- CH3CH(CH3)O(a) → CH3CHCH3(a) + O(a) on TiN(100)-N/Ti: harmonic transition-state theory on optB88-vdW//rev-vdW-DF2 (remark: the same calculation in rev-vdW-DF2 missed its lab check on barriers) log10(kf/s⁻¹) at 200 °C -2.9, log10(kf/s⁻¹) at 300 °C 0.1, log10(kf/s⁻¹) at 400 °C 2.3, log10 of the reverse rate constant in s⁻¹ at 300 °C, per site at unit coverages 1.4
- surface step Ir(acac)(CO)2* → Ir(CO)2* + acac* on the iridium (111) surface predosed with 7.4 O per nm², 1.61 nm² cell, acac: acetylacetonate: harmonic transition-state theory on r²SCAN+rVV10//rev-vdW-DF2 (remark: the same calculation in rev-vdW-DF2 missed its lab check on clean surfaces' barriers; the barrier may be far too high, as the path may not begin at the reactant's lowest pose; DFT didn't follow the whole path; may be too fast, as any rise to the separated fragments isn't counted) log10(kf/s⁻¹) at 200 °C -2.9, log10(kf/s⁻¹) at 300 °C -0.1, log10(kf/s⁻¹) at 400 °C 1.9, log10 of the reactive sticking probability at 300 °C, assuming no blocking by the layer 0.0
- loss of one H atom from adsorbed Ru(CH2CHCHCH2)(CO)3 to the Ru(0001) surface, leaving Ru(CH2CHCHCH)(CO)3* and H*, at a NH precoverage of 7.5 per nm², cell cross-section 1.59 nm^2: harmonic transition-state theory on r²SCAN+rVV10//rev-vdW-DF2 (remark: the same calculation in rev-vdW-DF2 missed its lab check on clean surfaces' barriers; a ligand is bound by another atom than usual; the layer has a lower arrangement that the search missed; may be too fast, as any rise to the separated fragments isn't counted) log10(kf/s⁻¹) at 200 °C 10.4, log10(kf/s⁻¹) at 300 °C 10.8, log10(kf/s⁻¹) at 400 °C 11.1
- surface reaction Si2H6* → SiH3SiH2* + H* over IrSi(011), Si-terminated, axes b < a < c, with a preadsorbed Si density of 7.6 per nm², cell cross-section 1.57 nm^2: harmonic transition-state theory on optB88-vdW//rev-vdW-DF2 (remark: the same calculation in rev-vdW-DF2 missed its lab check on clean surfaces' barriers) log10(kf/s⁻¹) at 200 °C 9.9, log10(kf/s⁻¹) at 300 °C 10.2, log10(kf/s⁻¹) at 400 °C 10.4, log10 of the reverse rate constant in s⁻¹ at 300 °C, per site at unit coverages 2.2, log₁₀ of the surface reaction probability per collision from the gas phase at 300 °C -1.0
- reaction H2* + Cl* → HCl* + H* on Al/Cu-terminated θ-CuAl2(101): harmonic transition-state theory on RPBE//rev-vdW-DF2 lg(kf/s⁻¹) at 200 °C, site-normalised, unit coverages -3.6, lg(kf/s⁻¹) at 300 °C, site-normalised, unit coverages -1.3, lg(kf/s⁻¹) at 400 °C, site-normalised, unit coverages 0.2, log10 of the reverse rate constant in s⁻¹ at 300 °C, per site at unit coverages 10.1
- the reaction HCO* → CO* + H* on Rh(100): harmonic transition-state theory on rev-vdW-DF2 (remark: this method missed its lab check on barriers) log10(kf/s⁻¹) at 200 °C 9.2, log10(kf/s⁻¹) at 300 °C 10.0, log10(kf/s⁻¹) at 400 °C 10.6, log10 of the reverse rate constant in s⁻¹ at 300 °C, per site at unit coverages 2.1
- reaction MoCp(CO)2(NO)* → Mo(CO)2(NO)* + (Cp)* on Mo(110) precovered with 11.4 O per nm², cell cross-section 1.75 nm^2: harmonic transition-state theory on r²SCAN+rVV10//rev-vdW-DF2 (remark: the same calculation in rev-vdW-DF2 missed its lab check on clean surfaces' barriers; the layer rearranges into a higher form than its reference, and a lower one may exist; the layer has a lower arrangement that the search missed; may be too fast, as any rise to the separated fragments isn't counted) log10(kf/s⁻¹) at 200 °C -24.5, log10(kf/s⁻¹) at 300 °C -17.9, log10(kf/s⁻¹) at 400 °C -13.2
- reaction MoBr* → Mo* + Br* on Mo/Si-terminated tetragonal MoSi2(110): harmonic transition-state theory on rev-vdW-DF2 (remark: this method missed its lab check on barriers; the saddle has no imaginary mode on a rigid slab) log10(kf/s⁻¹) at 200 °C 3.9, log10(kf/s⁻¹) at 300 °C 5.4, log10(kf/s⁻¹) at 400 °C 6.5, log10 of the reverse rate constant in s⁻¹ at 300 °C, per site at unit coverages 10.7
- MoCl* → Mo* + Cl* elementary step on the (110) facet of Mo3Si (Si termination, 5.9 O/nm² precoverage), cell cross-section 1.35 nm^2: harmonic transition-state theory on rev-vdW-DF2 (remark: this method missed its lab check on clean surfaces' barriers; the barrier may be too high, as the path starts above the reactants' lowest state; the layer rearranges into a higher form than its reference, and a lower one may exist) log10(kf/s⁻¹) at 200 °C 0.3, log10(kf/s⁻¹) at 300 °C 2.4, log10(kf/s⁻¹) at 400 °C 3.9
- Al(CH3)3* + NiCl2* → Al(CH3)3Cl* + NiCl* step on the (10-11) surface of Ni2Al3 with Al termination: harmonic transition-state theory on r²SCAN+rVV10//rev-vdW-DF2 (remark: the same calculation in rev-vdW-DF2 missed its lab check on barriers; further bonds break past the saddle) lg(kf/s⁻¹) at 200 °C, site-normalised, unit coverages 3.3, lg(kf/s⁻¹) at 300 °C, site-normalised, unit coverages 4.8, lg(kf/s⁻¹) at 400 °C, site-normalised, unit coverages 5.9, log10 of the reverse rate constant in s⁻¹ at 300 °C, per site at unit coverages 6.5
- cleavage of fluorine from surface-bound Al(CH3)F, with Al(CH3) and F both staying adsorbed, on NiAl(100) terminated by aluminum: harmonic transition-state theory on optB88-vdW//rev-vdW-DF2 (remark: the same calculation in rev-vdW-DF2 missed its lab check on barriers) log10(kf/s⁻¹) at 200 °C 9.2, log10(kf/s⁻¹) at 300 °C 9.9, log10(kf/s⁻¹) at 400 °C 10.3, log10 of the reverse rate constant in s⁻¹ at 300 °C, per site at unit coverages 5.9
- C54-TiSi2(111) surface step TiI4(a) → TiI3(a) + I(a) (Si-terminated, 3.7 N(CH3)2/nm² preadsorbed), cell cross-section 1.36 nm^2: harmonic transition-state theory on RPBE//rev-vdW-DF2 (remark: the surface itself rearranges; the layer rearranges into a higher form than its reference, and a lower one may exist; may be too fast, as any rise to the separated fragments isn't counted) log10(kf/s⁻¹) at 200 °C -24.8, log10(kf/s⁻¹) at 300 °C -18.4, log10(kf/s⁻¹) at 400 °C -14.0, log10 of the reactive sticking probability at 300 °C, assuming no blocking by the layer -36.5
- SiCl2I(a) → SiClI(a) + Cl(a) on CoSi2(110)-Co/Si: harmonic transition-state theory on RPBE//rev-vdW-DF2 log10(kf/s⁻¹) at 200 °C 7.5, log10(kf/s⁻¹) at 300 °C 8.5, log10(kf/s⁻¹) at 400 °C 9.1, log10 of the reverse rate constant in s⁻¹ at 300 °C, per site at unit coverages 10.2
- hydrogen transfer from CH3CHC* to the Sc/Si-terminated ScSi(010) surface (c < a < b axis convention) to give CH2CHC* and H*: harmonic transition-state theory on RPBE//rev-vdW-DF2 log10(kf/s⁻¹) at 200 °C 4.6, log10(kf/s⁻¹) at 300 °C 6.1, log10(kf/s⁻¹) at 400 °C 7.2, log10 of the reverse rate constant in s⁻¹ at 300 °C, per site at unit coverages 5.0
- splitting of adsorbed cod into adsorbed cyclo[CH2CH2CHCHCH2CHCHCH] and adsorbed H on Pt(111), cod: 1,5-cyclooctadiene: harmonic transition-state theory on RPBE//rev-vdW-DF2 log10(kf/s⁻¹) at 200 °C 6.9, log10(kf/s⁻¹) at 300 °C 8.0, log10(kf/s⁻¹) at 400 °C 8.8, log10 of the reverse rate constant in s⁻¹ at 300 °C, per site at unit coverages 5.9, log₁₀ of the surface reaction probability per collision from the gas phase at 300 °C -10.1
- H loss from Ta(CH3O)4(NH3)* to give Ta(CH3O)4(NH2)* and H* on the N-terminated (10-11) facet of epsilon-TaN: harmonic transition-state theory on r²SCAN+rVV10//rev-vdW-DF2 (remark: the same calculation in rev-vdW-DF2 missed its lab check on barriers) log10(kf/s⁻¹) at 200 °C 4.0, log10(kf/s⁻¹) at 300 °C 5.6, log10(kf/s⁻¹) at 400 °C 6.8
- decomposition of SiCl3OH* to SiCl3* + OH* on t-WSi2(112) with Si termination and a precoverage of 12.9 O/nm², cell cross-section 1.24 nm^2: harmonic transition-state theory on RPBE//rev-vdW-DF2 (remark: the surface itself rearranges; it may split as it lands; may include a further rebuilding of the surface; only an estimate, as no saddle converged) log10(kf/s⁻¹) at 200 °C -5.6, log10(kf/s⁻¹) at 300 °C -2.2, log10(kf/s⁻¹) at 400 °C 0.2
- reaction Cu(cyclo[CH2CH2CHCHCH2CHCHCH])* → Cu* + cyclo[CH2CH2CHCHCH2CHCHCH]* on Al/Cu-terminated η2-CuAl(001) (axes b < c < a): harmonic transition-state theory on RPBE//rev-vdW-DF2 (remark: the saddle has no imaginary mode on a rigid slab) log10(kf/s⁻¹) at 200 °C 7.0, log10(kf/s⁻¹) at 300 °C 7.7, log10(kf/s⁻¹) at 400 °C 8.2, log10 of the reverse rate constant in s⁻¹ at 300 °C, per site at unit coverages 10.0
- reaction Pt(CH3)3(Cp)* → Pt(CH3)3* + (Cp)* on Si-terminated PtSi(011) (axes b < a < c) precovered with 3.8 N(CH3)2 per nm², cell cross-section 1.58 nm^2: harmonic transition-state theory on optB88-vdW//rev-vdW-DF2 (remark: the same calculation in rev-vdW-DF2 missed its lab check on clean surfaces' barriers; DFT didn't follow the whole path; may be too fast, as any rise to the separated fragments isn't counted) log10(kf/s⁻¹) at 200 °C -0.3, log10(kf/s⁻¹) at 300 °C 1.8, log10(kf/s⁻¹) at 400 °C 3.3, log10 of the reactive sticking probability at 300 °C, assuming no blocking by the layer -10.5
- reaction TiCpCl3* → Ti(cyclo[CCHCHCHCH])Cl3* + H* on Al-terminated Al3Ti(110) precovered with 2.9 CH3CH(CH2)CH3 per nm², cell cross-section 1.4 nm^2: harmonic transition-state theory on optB88-vdW//rev-vdW-DF2 (remark: the same calculation in rev-vdW-DF2 missed its lab check on clean surfaces' barriers; the program warned about an electronic state; the layer rearranges into a higher form than its reference, and a lower one may exist; the search may have missed a lower arrangement of the layer; may be too fast, as any rise to the separated fragments isn't counted) log10(kf/s⁻¹) at 200 °C 0.3, log10(kf/s⁻¹) at 300 °C 2.3, log10(kf/s⁻¹) at 400 °C 3.8
- the reaction MoH2(NH3)Cp2* → MoH2Cp2* + NH3* on Mo/N-terminated β-Mo2N(001): harmonic transition-state theory on r²SCAN+rVV10//rev-vdW-DF2 (remark: the same calculation in rev-vdW-DF2 missed its lab check on barriers; an adsorbate's ring lies on the surface, and has nearly left its metal; the barrier may be far too high, as the path may not begin at the reactant's lowest pose) log10(kf/s⁻¹) at 200 °C -1.8, log10(kf/s⁻¹) at 300 °C 0.9, log10(kf/s⁻¹) at 400 °C 2.7
- the reaction Zr(MeCp)(CH3)* → Zr(CH3)* + (MeCp)* on Al-terminated D023-ZrAl3(110): harmonic transition-state theory on r²SCAN+rVV10//rev-vdW-DF2 (remark: the same calculation in rev-vdW-DF2 missed its lab check on barriers) log10(kf/s⁻¹) at 200 °C -12.6, log10(kf/s⁻¹) at 300 °C -7.8, log10(kf/s⁻¹) at 400 °C -4.4, log10 of the reverse rate constant in s⁻¹ at 300 °C, per site at unit coverages 3.0
- decomposition of AlI3* to AlI2* + I* over Al/Rh-terminated RhAl(110) in the presence of preadsorbed atomic fluorine (11.9 atoms/nm²), cell cross-section 1.01 nm^2: harmonic transition-state theory on r²SCAN+rVV10//rev-vdW-DF2 (remark: the same calculation in rev-vdW-DF2 missed its lab check on clean surfaces' barriers; the surface itself rearranges; the layer rearranges into a lower form than its reference; an adsorbed state may be short-lived; it may split as it lands; the layer has a lower arrangement that the search missed; the saddle has no imaginary mode on a rigid slab; counts from the reactant's rearranged layer; may include a further rebuilding of the surface; may be too fast, as any rise to the separated fragments isn't counted) log10(kf/s⁻¹) at 200 °C 11.6, log10(kf/s⁻¹) at 300 °C 11.7, log10(kf/s⁻¹) at 400 °C 11.8
- CH2C(C)C(C)CH2(ads) → CH2C(C)CC(ads) + CH2(ads) on mixed-terminated (Al/Ru) RuAl(110): harmonic transition-state theory on r²SCAN+rVV10//rev-vdW-DF2 (remark: the same calculation in rev-vdW-DF2 missed its lab check on barriers; the slab's lower magnetic state isn't used) log10(kf/s⁻¹) at 200 °C -0.8, log10(kf/s⁻¹) at 300 °C 1.7, log10(kf/s⁻¹) at 400 °C 3.5, log10 of the reverse rate constant in s⁻¹ at 300 °C, per site at unit coverages 3.4
- reaction CoCp2* → Co(cyclo[CCHCHCHCH])(Cp)* + H* on Co/Si-terminated CoSi(100) precovered with 10.2 H per nm², cell cross-section 1.56 nm^2: harmonic transition-state theory on rev-vdW-DF2 (remark: this method missed its lab check on clean surfaces' barriers; includes a transfer of charge that depends on the cell, and is probably overstated; may be too fast, as any rise to the separated fragments isn't counted) log10(kf/s⁻¹) at 200 °C 8.6, log10(kf/s⁻¹) at 300 °C 9.2, log10(kf/s⁻¹) at 400 °C 9.6